DFT results

Formula  Symmetry  System  Functional  Remark  Result
Rb2NiBr4Cl2  I4/mmm, #139  (101) face, 5.8 Å film  r2SCAN  -  avg. NN distance rNN 2.558 Å; film thickness (nucleus to nucleus) 2.894 Å; shortest interatomic distance d_min 2.231 Å
GeRhTe3  R-3, #148  nanosheet, 2 layers  HSE06+D3  -  avg. NN distance rNN 2.566 Å; vertical distance between the top and bottom atoms 10.11 Å; avg. interlayer spacing 6.858 Å
V2In  I4/mmm, #139  (110) face, 8.9 Å film  r2SCAN  -  avg. NN distance rNN 2.487 Å; film thickness (nucleus to nucleus) 7.299 Å; shortest interatomic distance d_min 2.318 Å
CdAlSbSe  R3m, #160  (11-20) face, 15.2 Å film  HSE06  -  avg. NN distance rNN 2.535 Å; film thickness (nucleus to nucleus) 13.68 Å; shortest interatomic distance d_min 2.357 Å
Zr3NbN4  R-3m, #166  (11-20) face, 6.4 Å film  r2SCAN  -  avg. NN distance rNN 2.138 Å; film thickness (nucleus to nucleus) 4.839 Å; shortest interatomic distance d_min 2.080 Å
Sr3Ga4  Immm, #71  (100) face, 8.6 Å film  r2SCAN  -  avg. NN distance rNN 2.833 Å; film thickness (nucleus to nucleus) 6.654 Å; shortest interatomic distance d_min 2.431 Å
CoAu5  -  (101)-oriented slab, about 11 Å thick ({331} on the underlying cubic axes), with Ag for the outermost Au  PBEsol  -  avg. NN distance rNN 2.654 Å; vertical distance between the top and bottom atoms 10.11 Å; nearest-neighbour distance from a substitution site to the rest of the slab 2.688 Å
YSc2Ir3  P4/mmm, #123  (101) face, 12.3 Å film  r2SCAN  -  avg. NN distance rNN 2.727 Å; film thickness (nucleus to nucleus) 11.14 Å; shortest interatomic distance d_min 2.590 Å
SrLa2Cu6  -  (10-10)-oriented slab, about 13 Å thick ({11-20} on the underlying hexagonal axes), with Li for the outermost Cu  PBEsol  -  avg. NN distance rNN 2.704 Å; vertical distance between the top and bottom atoms 12.51 Å; nearest-neighbour distance from a substitution site to the rest of the slab 3.269 Å
CrCo2  Cmcm, #63  (001) face, 3.9 Å film  PBEsol  doubtful  avg. NN distance rNN 2.315 Å; film thickness (nucleus to nucleus) 2.415 Å; shortest interatomic distance d_min 2.298 Å
Sc2SbSe  P-6m2  (11-20) surface, 3.9 Å film  r2SCAN  -  avg. NN distance rNN 2.689 Å; film thickness (nucleus to nucleus) 2.986 Å; shortest interatomic distance d_min 2.638 Å
TiTa2W8  C2/m, #12  (001) face, 13.7 Å film  r2SCAN  -  avg. NN distance rNN 2.686 Å; film thickness (nucleus to nucleus) 12.66 Å; shortest interatomic distance d_min 2.553 Å
BaSrMgPd  R3m, #160  (11-20) face, 6.9 Å film  r2SCAN  -  avg. NN distance rNN 2.919 Å; film thickness (nucleus to nucleus) 5.167 Å; shortest interatomic distance d_min 2.515 Å
MnPt3  P63/mmc  (0001) surface, 6.8 Å film  PBEsol  -  avg. NN distance rNN 2.708 Å; film thickness (nucleus to nucleus) 4.488 Å; shortest interatomic distance d_min 2.687 Å
orthorhombic inverse perovskite Sr3SiO  -  (001) face, 7.0 Å film  HSE06  -  avg. NN distance rNN 2.591 Å; film thickness (nucleus to nucleus) 6.071 Å; shortest interatomic distance d_min 2.390 Å
Ta2W3  -  (001)-oriented slab, about 8 Å thick ({100} on the underlying cubic axes), with Mo for the outermost W  PBEsol  -  avg. NN distance rNN 2.686 Å; vertical distance between the top and bottom atoms 6.070 Å; nearest-neighbour distance from a substitution site to the rest of the slab 2.662 Å
Mg4In3Ga2  C2/m, #12  (001) face, 8.9 Å film  r2SCAN  -  avg. NN distance rNN 2.926 Å; film thickness (nucleus to nucleus) 7.594 Å; shortest interatomic distance d_min 2.888 Å
Sc2N  I4_1/amd, #141  (001) face, 4.7 Å film  r2SCAN  -  avg. NN distance rNN 2.157 Å; film thickness (nucleus to nucleus) 2.557 Å; shortest interatomic distance d_min 2.117 Å
MgNi2Al  Fm-3m, #225  (110) face, 4.1 Å film  r2SCAN  -  avg. NN distance rNN 2.466 Å; film thickness (nucleus to nucleus) 2.952 Å; shortest interatomic distance d_min 2.435 Å
SrMgAg  -  (100)-oriented slab, about 8 Å thick (on the ordered crystal's own axes), with Cu for the outermost Ag  PBEsol  -  avg. NN distance rNN 2.834 Å; vertical distance between the top and bottom atoms 6.113 Å; nearest-neighbour distance from a substitution site to the rest of the slab 2.527 Å
Y2NiSi2  -  (001)-oriented slab, about 9 Å thick (on the ordered crystal's own axes), with La for the outermost Y  PBEsol  -  avg. NN distance rNN 2.556 Å; vertical distance between the top and bottom atoms 7.377 Å; nearest-neighbour distance from a substitution site to the rest of the slab 2.926 Å
CsNaCd2Sb2  P-3m1, #164  (11-20) face, 9.7 Å film  r2SCAN  -  avg. NN distance rNN 3.059 Å; film thickness (nucleus to nucleus) 8.171 Å; shortest interatomic distance d_min 2.817 Å
CaBiO3  P21/c  (010) surface, 9.0 Å film  HSE06  -  avg. NN distance rNN 2.107 Å; film thickness (nucleus to nucleus) 7.770 Å; shortest interatomic distance d_min 1.998 Å
Nb2AuC  R3m, #160  (11-20) face, 4.7 Å film  r2SCAN  -  avg. NN distance rNN 2.286 Å; film thickness (nucleus to nucleus) 3.415 Å; shortest interatomic distance d_min 2.100 Å